Simulation summary

We ran r2SCAN+rVV10 on Sn₂LiSbTe₄ (P2/m, No. 10) and found that its mean Bader charge (Li) is 0.90 e, its mean Bader charge (Sn) is 0.71 e, its mean Bader charge (Sb) is 0.56 e and its mean Bader charge (Te) is -0.72 e. When LiPbClF2 (Cmcm) is calculated with r²SCAN, the formation energy is -2.43 eV per atom.